Calculated properties

In₄TlI₅ [Immm] | DFT-PBEsol | modulus of rigidity (Hill average) 7.24 GPa | modulus of elasticity (Hill average) 19.15 GPa | polycrystalline Poisson's ratio ν (Hill average) 0.322 | vL (polycrystal) 2.252 km/s | isotropic aggregate VS 1.154 km/s
Ba4Sr4SiGe3 [P-43m] | PET-MAD-S 1.6 (machine-learned potential) | modulus of rigidity (Hill average) 14.96 GPa | modulus of elasticity (Hill average) 38.05 GPa | highest Γ-point phonon frequency of the simulation cell 184.0 cm⁻¹ | mixing energy relative to BaSrSi and BaSrGe in the F4̄3m structure -0.448 meV per atom | polycrystalline Poisson's ratio ν (Hill average) 0.272 | vL (polycrystal) 3.462 km/s
W₂VHfO₁₀ [Cm] | PET-OMat-S (machine-learned potential) | modulus of rigidity (Hill average) 64.62 GPa | modulus of elasticity (Hill average) 172.1 GPa | highest Γ-point phonon frequency of the simulation cell 981.7 cm⁻¹ | polycrystalline Poisson's ratio ν (Hill average) 0.332 | vL (polycrystal) 6.325 km/s | isotropic aggregate VS 3.173 km/s
Ca₂Sr₂Si₃GeN₄ [Pm] | PET-OMat-S (machine-learned potential) | modulus of rigidity (Hill average) 37.52 GPa | modulus of elasticity (Hill average) 95.77 GPa | highest Γ-point phonon frequency of the simulation cell 863.5 cm⁻¹ | polycrystalline Poisson's ratio ν (Hill average) 0.276 | vL (polycrystal) 5.588 km/s | isotropic aggregate VS 3.108 km/s
AlInCu₂Se₄ [I4̄2m] | PET-OMat-S (machine-learned potential) | modulus of rigidity (Hill average) 23.75 GPa | modulus of elasticity (Hill average) 62.79 GPa | C11 78.41 GPa | C12 51.02 GPa | C13 48.17 GPa | C33 77.01 GPa
Y4NbN5 [I4] | PET-OMat-S (machine-learned potential) | modulus of rigidity (Hill average) 123.1 GPa | modulus of elasticity (Hill average) 298.6 GPa | C11 353.8 GPa | C12 90.51 GPa | C13 83.65 GPa | C33 339.2 GPa
Mg3CdHgSeTe4 [Cm] | DFT-PBEsol | modulus of rigidity (Hill average) 12.69 GPa | modulus of elasticity (Hill average) 34.37 GPa | highest Γ-point phonon frequency of the simulation cell 278.9 cm⁻¹ | mixing energy relative to Cd₄HgSeTe₄ and Mg₄HgSeTe₄ in the Imm2 structure -2.922 meV per atom | polycrystalline Poisson's ratio ν (Hill average) 0.355 | vL (polycrystal) 3.353 km/s
PtZnCo7 [Imm2] | PET-OMat-S (machine-learned potential) | modulus of rigidity (Hill average) 79.95 GPa | modulus of elasticity (Hill average) 207.4 GPa | highest Γ-point phonon frequency of the simulation cell 258.6 cm⁻¹ | mixing energy relative to PtZn₈ and PtCo₈ in the I4/mmm structure 5.408 meV per atom | polycrystalline Poisson's ratio ν (Hill average) 0.297 | vL (polycrystal) 5.128 km/s